[r²SCAN+rVV10] H₂O₂/Rh(111), clean surface, coverage 1.01 per nm², reacted: split into O (on Rh) and OH2 (on Rh), 1 O-O and 1 O-H bonds opened and 1 O-H bond formed (remark: this method missed its lab check; other products may be lower): reaction energy for chemisorption from the gas, with reaction at the surface (negative = exothermic) = -3.96 eV
[HSE06] intralayer interstitial S_i in free-standing Janus 2H MoSSe monolayer (remark: the same atoms are lower as another defect; such sites, shapes and spins missed their lab check): net spin magnetic moment (q = +2) = 0.0 μ_B, net spin magnetic moment (q = +1) = 1 μ_B, net spin magnetic moment (q = 0) = 0.0 μ_B, net spin magnetic moment (q = -1) = 1 μ_B